| Compound | Symmetry | Case | Theory | Remark | Result |
|---|---|---|---|---|---|
| excess Zn atom in non-crystalline Zn₂SiO₄ | - | lowest-energy site per supercell, averaged over supercells | r2SCAN meta-GGA | not checked against measurements; a learned potential made the glass; charge or spin leaves the guest in some cells; a charge between them is left out, as it didn't stay on the guest | transition level above valence band (+2/0) 2.19 eV |
| Ca adatom defect in free-standing monolayer WS₂ (2H phase) | - | - | rev-vdW-DF2 | - | most stable charge with Fermi level in mid gap 1 e |
| beta-Ga₂O₃ | - | vacancy-sulfur pair (VGa–SO), mean bond lengths 1.84 Å to the 4 O neighbours of the Ga site and 1.87 Å to the 3 Ga neighbours of the O site, net magnetization 0 μB at charge +3 and 1 μB at charge +2 | HSE06 hybrid DFT | it has rearranged away from the named sites; the same atoms are lower as another defect; one charge is never the lowest (negative U); such energies were too low in their lab check | vertical photoionization energy (electron release from charge +2) 2.47 eV |
| SiH₃Cl* → SiH₂Cl* + H* on Si-terminated IrSi(011) (b < a < c) with 19.1 Ir nm⁻² preadsorbed | - | supercell area of 1.57 nm² | RPBE//rev-vdW-DF2 | the saddle is mainly another motion than the bond's breaking | energy of the transition state relative to the gas-phase reactant 0.23 eV |
| cubic OsAl | Pm-3m | antimony diffusing by the vacancy mechanism, Al-site substitutional–vacancy pair, vacancy also on the Al site | RPBE on r2SCAN geometries | the same calculation in r2SCAN missed its lab check; an upper bound | activation energy of diffusion at a fixed vacancy concentration 3.29 eV |
| the reaction MoO2(acac)2* → MoO(acac)2* + O* on Mo(110) precovered with 4.6 H per nm² | - | 1.75 nm² cell, acac: acetylacetonate | harmonic transition-state theory on optB88-vdW//rev-vdW-DF2 | the same calculation in rev-vdW-DF2 missed its lab check on clean surfaces' barriers; may be too fast, as any rise to the separated fragments isn't counted | log10 of the reaction probability per collision from the gas (300 °C, if the layer doesn't block it) 0.0 |
| self-trapped holes (a peroxide at charge +2) in amorphous InGaZnO4 (cooled at 3 K/ps) | - | on atoms within a few Å of an O site at the top of the valence band, originally bonded to Ga at 1.86 Å, Zn at 2.01 Å, Ga at 2.08 Å, Zn at 2.16 Å, Fermi level at the conduction band minimum, against the perfect film | DD-PBE0 | a learned potential made the glass; not checked against measurements, and a related check on crystals missed; one site in one model | formation energy (charge +2) 3.89 eV |
| wurtzite GaN | P63mc | In on Ga's site next to interstitial F, charge 0, spin 1/2, about C1 symmetry, nucleus: F with 2 Ga at 1.86 to 2.01 Å, part of the defect, 2.19 Å from the atom with the most spin | HSE06 hybrid DFT | this charge is never the stable one | net spin on the atom (in its Voronoi cell) 0.067 electrons; net s spin on the atom (in its PAW sphere) 0.003 electrons; net p spin on the atom (in its PAW sphere) 0.057 electrons |
| AbA AbA-stacked bilayer of WSSe (Se-W-S from the bottom) over WSSe (S-W-Se from the bottom) | - | at 8 GPa vertical pressure, sites listed from the bottom up, capitals for anions | DFT-LDA | not checked against measurements | energy (enthalpy) relative to AbA BcB stacking 327.28 meV per unit cell; interlayer spacing between the facing atomic planes 3.238 Å |
| interstitial oxygen near the interface between amorphous HfO₂ and the underlying amorphous InGa₃Zn₂O₈ | - | distance to interface 1 = 3.1 Å, in a-HfO₂, local coordination 1 Hf + 2 O at q = +2, 4 Hf at q = -2 | HISS | one site in one model; includes a wider rearrangement of the stack; the defect moves or rebonds away from this site; not converged with the cell's size; its depth differs with its charge; the same calculation in HSE06 missed its lab check | transition level above valence band of amorphous InGa3Zn2O8 (0/-2) 2.64 eV |
| [TeO(H₃SiO₄)₂(OH)₃]⁻(aq) | - | octahedral, singlet, ligand bound by 2 O, protonated at O ×6; ligand, in any protonation state: silicate | B3LYP-D4/C-PCM with no outer waters | - | O-H bond length of the most positive H 0.970 Å; zero-point energy 366.4 kJ/mol; coordination number of Te 6 |
| ordered Hf₀.₅Zr₀.₅O₂ | Pc | carbon-carbon pair (CO–CO), polar orthorhombic phase, Hf and Zr in alternate (001) planes, charge +4, at a 4-fold site of O, C1 symmetry, atom: the other of the defect's two C, with 1 C, 2 O, 2 Zr and 2 Hf as neighbours | r2SCAN meta-GGA | the structure may be metastable in r2SCAN | on-site force constant (stiffest axis, with all other atoms held) 64.6 eV/Å²; on-site force constant (middle axis, with all other atoms held) 40.1 eV/Å²; on-site force constant (softest axis, with all other atoms held) 18.7 eV/Å² |